Within r²SCAN shifted to the HSE06 gap, ordered Ge$_{0.25}$Si$_{0.75}$O$_{2}$ (P3$_{2}$21) is found to have a direct absorption onset at α = 1 μm⁻¹ of 7.62 eV, a calculated E$_{onset}$ − E$_{g}$ of 0.65 eV, a direct absorption onset at α = 10 μm⁻¹ of 8.28 eV, a direct absorption coefficient at 589 nm of 0.00 per μm and a photovoltaic efficiency limit of a 0.5 μm film from direct optical transitions of 0.0 %. Y$_{4}$GaSbS$_{9}$ (Aea2) was studied in r²SCAN shifted to the HSE06 gap, where its direct absorption onset at α = 1 μm⁻¹ equals 3.21 eV, its calculated E$_{onset}$ − E$_{g}$ equals 0.05 eV, its direct absorption onset at α = 10 μm⁻¹ equals 3.40 eV, its direct absorption coefficient at 589 nm equals 0.00 per μm and its photovoltaic efficiency limit of a 0.5 μm film from direct optical transitions equals 2.7 %. Mn(SO$_{4}$)F (P$\bar{1}$) was studied in r²SCAN+U shifted to the HSE06 gap, where its direct absorption onset at α = 1 μm⁻¹ equals 3.01 eV, its calculated E$_{onset}$ − E$_{g}$ equals 0.09 eV, its direct absorption onset at α = 10 μm⁻¹ equals 3.52 eV, its direct absorption coefficient at 589 nm equals 0.00 per μm and its photovoltaic efficiency limit of a 0.5 μm film from direct optical transitions equals 4.3 %. Na2SrCeF8 (I-4m2) was studied in r²SCAN shifted to the HSE06 gap, where its direct absorption onset at α = 1 μm⁻¹ equals 4.85 eV, its calculated E$_{onset}$ − E$_{g}$ equals 0.12 eV, its direct absorption onset at α = 10 μm⁻¹ equals 5.02 eV, its direct absorption coefficient at 589 nm equals 0.00 per μm and its photovoltaic efficiency limit of a 0.5 μm film from direct optical transitions equals 0.0 %. NpCl$_{3}$ (P6$_{3}$/m) was studied in r²SCAN+rVV10 shifted to the HSE06 gap, where its direct absorption onset at α = 1 μm⁻¹ equals 3.77 eV, its calculated E$_{onset}$ − E$_{g}$ equals 0.03 eV, its direct absorption onset at α = 10 μm⁻¹ equals 5.51 eV, its direct absorption coefficient at 589 nm equals 0.00 per μm and its photovoltaic efficiency limit of a 0.5 μm film from direct optical transitions equals 0.3 %. CsCaAsO$_{4}$ (P2$_{1}$/m) was studied in r²SCAN shifted to the HSE06 gap, where its direct absorption onset at α = 1 μm⁻¹ equals 6.16 eV, its calculated E$_{onset}$ − E$_{g}$ equals 0.38 eV, its direct absorption onset at α = 10 μm⁻¹ equals 6.91 eV, its direct absorption coefficient at 589 nm equals 0.00 per μm and its photovoltaic efficiency limit of a 0.5 μm film from direct optical transitions equals 0.0 %. Within r²SCAN shifted to the HSE06 gap, Ba$_{3}$MgGe$_{2}$O$_{8}$ (P$\bar{3}$) is found to have a direct absorption onset at α = 1 μm⁻¹ of 5.95 eV, a calculated E$_{onset}$ − E$_{g}$ of 0.22 eV, a direct absorption onset at α = 10 μm⁻¹ of 6.67 eV, a direct absorption coefficient at 589 nm of 0.00 per μm and a photovoltaic efficiency limit of a 0.5 μm film from direct optical transitions of 0.0 %. Within r²SCAN+rVV10 shifted to the HSE06 gap, C3H9AlCl3P (P21/m) is found to have a direct absorption onset at α = 1 μm⁻¹ of 7.16 eV, a calculated E$_{onset}$ − E$_{g}$ of 0.37 eV, a direct absorption onset at α = 10 μm⁻¹ of 7.18 eV, a direct absorption coefficient at 589 nm of 0.00 per μm and a photovoltaic efficiency limit of a 0.5 μm film from direct optical transitions of 0.0 %. Within r²SCAN+rVV10 shifted to the HSE06 gap, RbF·2H$_{2}$O (Pmc2$_{1}$) is found to have a direct absorption onset at α = 1 μm⁻¹ of 7.45 eV, a calculated E$_{onset}$ − E$_{g}$ of 0.36 eV, a direct absorption onset at α = 10 μm⁻¹ of 8.71 eV, a direct absorption coefficient at 589 nm of 0.00 per μm and a photovoltaic efficiency limit of a 0.5 μm film from direct optical transitions of 0.0 %. CaLaCoNbO$_{6}$ (Pc) was studied in r²SCAN+U shifted to the HSE06 gap, where its direct absorption onset at α = 1 μm⁻¹ equals 4.07 eV, its calculated E$_{onset}$ − E$_{g}$ equals 0.19 eV, its direct absorption onset at α = 10 μm⁻¹ equals 4.40 eV, its direct absorption coefficient at 589 nm equals 0.00 per μm and its photovoltaic efficiency limit of a 0.5 μm film from direct optical transitions equals 0.0 %. C$_{6}$H$_{10}$S (C2/c) was studied in r²SCAN+rVV10 shifted to the HSE06 gap, where its direct absorption onset at α = 1 μm⁻¹ equals 4.80 eV, its calculated E$_{onset}$ − E$_{g}$ equals 0.08 eV, its direct absorption onset at α = 10 μm⁻¹ equals 4.94 eV, its direct absorption coefficient at 589 nm equals 0.00 per μm and its photovoltaic efficiency limit of a 0.5 μm film from direct optical transitions equals 0.0 %. Within r²SCAN+rVV10 shifted to the HSE06 gap, C$_{20}$H$_{14}$ClN (P$\bar{1}$) is found to have a direct absorption onset at α = 1 μm⁻¹ of 3.83 eV, a calculated E$_{onset}$ − E$_{g}$ of 0.09 eV, a direct absorption onset at α = 10 μm⁻¹ of 3.83 eV, a direct absorption coefficient at 589 nm of 0.00 per μm and a photovoltaic efficiency limit of a 0.5 μm film from direct optical transitions of 0.2 %. Zn2CsBr5 (P21/m) was studied in r²SCAN+rVV10 shifted to the HSE06 gap, where its direct absorption onset at α = 1 μm⁻¹ equals 4.59 eV, its calculated E$_{onset}$ − E$_{g}$ equals 0.08 eV, its direct absorption onset at α = 10 μm⁻¹ equals 5.21 eV, its direct absorption coefficient at 589 nm equals 0.00 per μm and its photovoltaic efficiency limit of a 0.5 μm film from direct optical transitions equals 0.0 %. Within r²SCAN+rVV10 shifted to the HSE06 gap, LiAsF$_{6}$·3H$_{2}$O (P6$_{3}$mc) is found to have a direct absorption onset at α = 1 μm⁻¹ of 6.53 eV, a calculated E$_{onset}$ − E$_{g}$ of 0.27 eV, a direct absorption onset at α = 10 μm⁻¹ of 8.92 eV, a direct absorption coefficient at 589 nm of 0.00 per μm and a photovoltaic efficiency limit of a 0.5 μm film from direct optical transitions of 0.0 %. KEuCr2O8 (C2/m) was studied in r²SCAN shifted to the HSE06 gap, where its direct absorption onset at α = 1 μm⁻¹ equals 3.35 eV, its calculated E$_{onset}$ − E$_{g}$ equals 0.03 eV, its direct absorption onset at α = 10 μm⁻¹ equals 4.02 eV, its direct absorption coefficient at 589 nm equals 0.00 per μm and its photovoltaic efficiency limit of a 0.5 μm film from direct optical transitions equals 1.8 %. Within r²SCAN+U shifted to the HSE06 gap, Bi$_{2}$FeF$_{8}$ (C2/m) is found to have a direct absorption onset at α = 1 μm⁻¹ of 4.37 eV, a calculated E$_{onset}$ − E$_{g}$ of 1.25 eV, a direct absorption onset at α = 10 μm⁻¹ of 5.53 eV, a direct absorption coefficient at 589 nm of 0.00 per μm and a photovoltaic efficiency limit of a 0.5 μm film from direct optical transitions of 0.7 %.